Calculated properties

Compound	Symmetry	Theory	Result
BaPdSnSb	Cmcm	r²SCAN+rVV10	bare conduction-electron plasma energy Ep 3.75 eV; minimum principal-axis bare plasma energy ħω_p,min 2.42 eV; lowest plasmon excitation energy 11.42 eV; LSPR quality factor −ε′/ε″ (λ = 633 nm) 0.18; percentage of solar radiation absorbed by an opaque slab 44 %; luminous transmittance T_lum for a 10 nm thin film 33 %
ScTiCu4ZnGa	P4/mmm	r²SCAN	bare conduction-electron plasma energy Ep 4.17 eV; lowest plasmon excitation energy 14.44 eV; LSPR quality factor −ε′/ε″ (λ = 633 nm) 0.05; percentage of solar radiation absorbed by an opaque slab 47 %; luminous transmittance T_lum for a 10 nm thin film 39 %; hyperbolic spectral bandwidth Δ(ħω) 0.00 eV
Mn2TaAl	Fm-3m, no. 225	r²SCAN	bare conduction-electron plasma energy Ep 3.93 eV; lowest plasmon excitation energy 19.44 eV; percentage of solar radiation absorbed by an opaque slab 45 %; luminous transmittance T_lum for a 10 nm thin film 28 %; average interband ε₂ between 800 and 2500 nm 35
MgPdRh2O6	Cmmm, no. 65	r²SCAN	bare conduction-electron plasma energy Ep 1.75 eV; minimum principal-axis bare plasma energy ħω_p,min 1.14 eV; lowest plasmon excitation energy 9.52 eV; percentage of solar radiation absorbed by an opaque slab 71 %; luminous transmittance T_lum for a 10 nm thin film 61 %; hyperbolic spectral bandwidth Δ(ħω) 0.00 eV
Ca2Zr2BiSb	P4mm, no. 99	r²SCAN+rVV10	bare conduction-electron plasma energy Ep 2.59 eV; minimum principal-axis bare plasma energy ħω_p,min 0.50 eV; lowest plasmon excitation energy 14.65 eV; percentage of solar radiation absorbed by an opaque slab 58 %; luminous transmittance T_lum for a 10 nm thin film 40 %; hyperbolic spectral bandwidth Δ(ħω) 0.25 eV
Ti4TaRh3	P4/mmm, no. 123	r²SCAN	bare conduction-electron plasma energy Ep 4.36 eV; minimum principal-axis bare plasma energy ħω_p,min 2.54 eV; lowest plasmon excitation energy 12.22 eV; percentage of solar radiation absorbed by an opaque slab 40 %; luminous transmittance T_lum for a 10 nm thin film 26 %; hyperbolic spectral bandwidth Δ(ħω) 0.00 eV
ZrCu2Zn3	P6/mmm, no. 191	r²SCAN	bare conduction-electron plasma energy Ep 4.56 eV; minimum principal-axis bare plasma energy ħω_p,min 4.03 eV; lowest plasmon excitation energy 13.15 eV; LSPR quality factor −ε′/ε″ (λ = 633 nm) 0.47; percentage of solar radiation absorbed by an opaque slab 39 %; luminous transmittance T_lum for a 10 nm thin film 34 %
ScPdSn2	P4/mmm, no. 123	r²SCAN	bare conduction-electron plasma energy Ep 5.71 eV; minimum principal-axis bare plasma energy ħω_p,min 5.62 eV; lowest plasmon excitation energy 14.09 eV; LSPR quality factor −ε′/ε″ (λ = 633 nm) 0.17; percentage of solar radiation absorbed by an opaque slab 37 %; luminous transmittance T_lum for a 10 nm thin film 21 %
SrAu4As2	P42/mnm, no. 136	r²SCAN	bare conduction-electron plasma energy Ep 3.70 eV; minimum principal-axis bare plasma energy ħω_p,min 3.07 eV; lowest plasmon excitation energy 12.11 eV; percentage of solar radiation absorbed by an opaque slab 47 %; luminous transmittance T_lum for a 10 nm thin film 27 %; hyperbolic spectral bandwidth Δ(ħω) 0.00 eV
WMoRh	I4mm, no. 107	r²SCAN	bare conduction-electron plasma energy Ep 6.10 eV; minimum principal-axis bare plasma energy ħω_p,min 5.57 eV; LSPR quality factor −ε′/ε″ (λ = 633 nm) 0.03; percentage of solar radiation absorbed by an opaque slab 34 %; luminous transmittance T_lum for a 10 nm thin film 11 %; hyperbolic spectral bandwidth Δ(ħω) 0.00 eV
Sr4Pd4Al	P42/n	r²SCAN	bare conduction-electron plasma energy Ep 2.58 eV; minimum principal-axis bare plasma energy ħω_p,min 2.13 eV; lowest plasmon excitation energy 6.51 eV; LSPR quality factor −ε′/ε″ (λ = 633 nm) 0.50; percentage of solar radiation absorbed by an opaque slab 41 %; luminous transmittance T_lum for a 10 nm thin film 46 %
La3Si5	Cmcm	r²SCAN	bare conduction-electron plasma energy Ep 2.91 eV; minimum principal-axis bare plasma energy ħω_p,min 2.50 eV; lowest plasmon excitation energy 13.93 eV; percentage of solar radiation absorbed by an opaque slab 47 %; luminous transmittance T_lum for a 10 nm thin film 27 %; hyperbolic spectral bandwidth Δ(ħω) 0.00 eV